[hybrid DFT (HSE06)] clinopyroxene MgGeO3 (space group C2/c), interstitial O: transition level ε(+1/0) measured from the VBM = 0.73 eV, transition level ε(+1/0) measured down from the CBM = 3.86 eV, transition level ε(0/-2) measured from the VBM = 2.81 eV, transition level ε(0/-2) measured down from the CBM = 1.78 eV
[hybrid DFT (HSE06)] Ba1 F10 Ti2 (space group C2/c), Ho_Ba (remark: further charges may be stable; 4f levels left out): transition level ε(+1/0) measured from the VBM = 5.07 eV, transition level ε(+1/0) measured down from the CBM = 1.13 eV
[r2SCAN with HSE06 band edges] Ag1 Cu2 P1 S4 (space group I-42m), Sr_Ag: transition level ε(+1/-1) measured from the VBM = 1.92 eV, transition level ε(+1/-1) measured down from the CBM = 0.62 eV
[r2SCAN with HSE06 band edges] Ca1 Mg2 N2 (space group P-3m1), N_i: transition level ε(+2/+1) measured from the VBM = 0.16 eV, transition level ε(+2/+1) measured down from the CBM = 3.10 eV, transition level ε(+1/0) measured from the VBM = 1.44 eV, transition level ε(+1/0) measured down from the CBM = 1.81 eV, transition level ε(0/-1) measured from the VBM = 1.86 eV, transition level ε(0/-1) measured down from the CBM = 1.39 eV